DFT results

According to r²SCAN+rVV10, Cs2 S3 Si1 (C2/m) has a density of 3.33 g/cm3, an E_hull (compound itself excluded from the hull) of -44 meV/atom and an E_coh per atom of 3.94 eV atom⁻¹.
According to r²SCAN, In3 N4 Y1 (Cm) has a density of 6.26 g/cm3, an E_hull (compound itself excluded from the hull) of 80 meV/atom and an E_coh per atom of 4.29 eV atom⁻¹.
According to r²SCAN, Hg4 S1 Te3 (I4̄2m) has a density of 7.69 g/cm3, an E_hull (compound itself excluded from the hull) of 22 meV/atom, an E_coh per atom of 1.63 eV atom⁻¹ and a density of states at the Fermi level of 0.01 per eV per atom.
According to r²SCAN, B2 Co2 La1 (I4/mmm) has a density of 7.01 g/cm3, an E_hull (compound itself excluded from the hull) of -56 meV/atom, an E_coh per atom of 5.59 eV atom⁻¹ and a density of states at the Fermi level of 0.40 per eV per atom.
According to r²SCAN, TiAl3-type Pd₃In has a density of 11.27 g/cm3, an E_hull (compound itself excluded from the hull) of 6 meV/atom, an E_coh per atom of 4.17 eV atom⁻¹ and a density of states at the Fermi level of 0.34 per eV per atom.
According to r²SCAN, Cu2 Mg1 Sn1 Te4 (I4̄) has a density of 5.42 g/cm3, an E_hull (compound itself excluded from the hull) of 26 meV/atom and an E_coh per atom of 3.10 eV atom⁻¹.
At the r²SCAN level, Cu1 Ge1 P1 Se1 (R3m) shows a density of 5.02 g/cm3, an E_hull (compound itself excluded from the hull) of 24 meV/atom, an E_coh per atom of 3.62 eV atom⁻¹ and a density of states at the Fermi level of 0.12 per eV per atom.
According to r²SCAN, Ag2 Bi2 Ca1 (Cmcm) has a density of 8.75 g/cm3, an E_hull (compound itself excluded from the hull) of 57 meV/atom, an E_coh per atom of 2.81 eV atom⁻¹ and a density of states at the Fermi level of 0.45 per eV per atom.
According to r²SCAN+rVV10, chalcopyrite GaAlAs₂ (I4̄2d) has a density of 4.52 g/cm3, an E_hull (compound itself excluded from the hull) of 4 meV/atom and an E_coh per atom of 3.74 eV atom⁻¹.
At the r²SCAN+rVV10 level, Ag2 F6 Si1 (P3̄m1) shows a density of 5.71 g/cm3, an E_hull (compound itself excluded from the hull) of -52 meV/atom and an E_coh per atom of 4.32 eV atom⁻¹.
According to r²SCAN+rVV10, B1 F3 Na2 O4 S1 (P1̄) has a density of 2.78 g/cm3, an E_hull (compound itself excluded from the hull) of -18 meV/atom and an E_coh per atom of 4.80 eV atom⁻¹.
At the r²SCAN+rVV10 level, In1 S4 Ta2 (Imm2) shows a density of 6.61 g/cm3, an E_hull (compound itself excluded from the hull) of 10 meV/atom, an E_coh per atom of 5.63 eV atom⁻¹ and a density of states at the Fermi level of 0.32 per eV per atom.